Computed values

When a (101)-oriented surface of Ti6CSb2 (Fm-3m) (4.8 Å thick film) is calculated with PET-OMat-S (machine-learned potential), the surface formation energy is 1.24 J/m2.
When a (311)-oriented surface of ThS2 (Fm-3m) (11.9 Å thick film) is calculated with r2SCAN+rVV10 (remark: doubtful: it includes the strain energy of another functional's geometry), the surface formation energy is 1.17 J/m2.
We ran r2SCAN meta-GGA on a (11-20)-oriented surface of InSn3 (P-6m2) (8.2 Å thick film) (remark: doubtful: it includes the strain energy of another functional's geometry) and found that its surface formation energy is 0.34 J/m2.
When a (010)-oriented surface of Ba3Al2GeSi (Imm2) (12.5 Å thick film) is calculated with r2SCAN meta-GGA, the surface formation energy is 0.82 J/m2.
When a (100)-oriented surface of ordered Hg0.5Zn0.5Se0.5Te0.5 (Pmn21) (8.5 Å thick film) is calculated with HSE06 hybrid DFT (remark: doubtful: it includes the strain energy of another functional's geometry), the surface formation energy is 0.15 J/m2.
We ran DFT (PBEsol) on a (11-20)-oriented surface of ordered Hf0.5Ti1.5CN (R3m) (7.7 Å thick film) and found that its surface formation energy is 3.34 J/m2.
When a (110)-oriented surface of Rb2TaF2Br4 (C2/m) (11.9 Å thick film) is calculated with vdW-DF2 (remark: doubtful: it includes the strain energy of another functional's geometry), the surface formation energy is 0.17 J/m2.
When the (11-20) surface of Co2AgAl4 (R3m) (5.6 Å film) is calculated with DFT (PBEsol), the surface formation energy is 1.51 J/m2.
We ran PET-MAD-S 1.6 (machine-learned potential) on a (110)-oriented surface of CaScHf2N4 (Imma) (11.4 Å thick film) and found that its surface formation energy is 1.24 J/m2.
When the (100) surface of W2Mo8Cr (C2/m) (7.6 Å film) is calculated with HSE06 hybrid DFT (remark: doubtful: it includes the strain energy of another functional's geometry), the surface formation energy is 3.95 J/m2.
We ran r2SCAN meta-GGA on the (100) surface of K4H3F (I4/mmm) (5.5 Å film) and found that its surface formation energy is 0.17 J/m2.
We ran PBEsol+D3(BJ) on a (110)-oriented surface of AgAsO3 (C2/m) (16.3 Å thick film) (remark: doubtful: it includes the strain energy of another functional's geometry) and found that its surface formation energy is 1.06 J/m2.
We ran SG4 on a (10-11)-oriented surface of LaYO3 (R-3) (9.8 Å thick film) (remark: doubtful: it includes the strain energy of another functional's geometry) and found that its surface formation energy is 1.19 J/m2.
When a (101)-oriented surface of V3Mo2Rh (P4/mmm) (11.5 Å thick film) is calculated with DFT-LDA (remark: doubtful: it includes the strain energy of another functional's geometry), the surface formation energy is 3.30 J/m2.
We ran DFT (PBEsol) on a (110)-oriented surface of ErZn2 (Imma) (3.7 Å thick film) and found that its surface formation energy is 1.21 J/m2.
We ran DFT-LDA on a (100)-oriented surface of Zr3Al2 (P42/mnm) (3.8 Å thick film) (remark: doubtful: it includes the strain energy of another functional's geometry) and found that its surface formation energy is 2.11 J/m2.
We ran DFT (PBEsol) on the (110) surface of La4PdAg3 (P4/mmm) (5.3 Å film) and found that its surface formation energy is 0.83 J/m2.
We ran HSE06 hybrid DFT on a (10-10)-oriented surface of LaPtPdIn (P63mc) (4.0 Å thick film) (remark: doubtful: it includes the strain energy of another functional's geometry) and found that its surface formation energy is 1.34 J/m2.
We ran HSE06 hybrid DFT on a (001)-oriented surface of trirutile WV2O6 (17.2 Å thick film) (remark: doubtful: it includes the strain energy of another functional's geometry) and found that its surface formation energy is 1.80 J/m2.
We ran PET-OMat-S (machine-learned potential) on a (11-20)-oriented surface of CoNi3Cu2 (P3m1) (6.2 Å thick film) and found that its surface formation energy is 2.20 J/m2.
When a (110)-oriented surface of Rb2PdH2 (I4/mmm) (9.0 Å thick film) is calculated with rSCAN (remark: doubtful: it includes the strain energy of another functional's geometry), the surface formation energy is 0.20 J/m2.
When a (100)-oriented surface of Au2Cu2Sn (P4/mbm) (6.9 Å thick film) is calculated with HSE06 hybrid DFT (remark: doubtful: it includes the strain energy of another functional's geometry), the surface formation energy is 0.79 J/m2.
When a (001)-oriented surface of CoCr2Te4 (C2/m) (11.6 Å thick film) is calculated with r2SCAN+rVV10 (remark: doubtful: it includes the strain energy of another functional's geometry), the surface formation energy is 1.10 J/m2.
We ran PET-OMat-S (machine-learned potential) on a (11-20)-oriented surface of EuCdPb (P63mc) (5.0 Å thick film) and found that its surface formation energy is 0.57 J/m2.
When a (111)-oriented surface of Pd6Ag2B (Fm-3m) (18.5 Å thick film) is calculated with PET-OMat-S (machine-learned potential), the surface formation energy is 1.10 J/m2.
We ran r2SCAN meta-GGA on a (001)-oriented surface of Y5Ir2 (C2/c) (7.1 Å thick film) and found that its surface formation energy is 1.23 J/m2.
When a (001)-oriented surface of Ti5Se4 (I4/m) (6.9 Å thick film) is calculated with PET-OMat-S (machine-learned potential), the surface formation energy is 1.18 J/m2.
We ran PET-OMat-S (machine-learned potential) on a (11-20)-oriented surface of La2FeSnO6 (R-3) (11.6 Å thick film) (remark: not the ground state) and found that its surface formation energy is 0.80 J/m2.
When a (110)-oriented surface of NiAl5 (P4/mmm) (5.9 Å thick film) is calculated with r2SCAN+rVV10, the surface formation energy is 1.48 J/m2.
When a (100)-oriented surface of LuZnSn2 (P4/nmm) (4.3 Å thick film) is calculated with vdW-DF2 (remark: doubtful: it includes the strain energy of another functional's geometry), the surface formation energy is 0.38 J/m2.
We ran r2SCAN meta-GGA on a (001)-oriented surface of YIr4Ga6 (I-42m) (9.2 Å thick film) and found that its surface formation energy is 1.74 J/m2.
When a (010)-oriented surface of BeZnTe2 (Pmc21) (21.4 Å thick film) is calculated with PET-MAD-S 1.6 (machine-learned potential), the surface formation energy is 0.37 J/m2.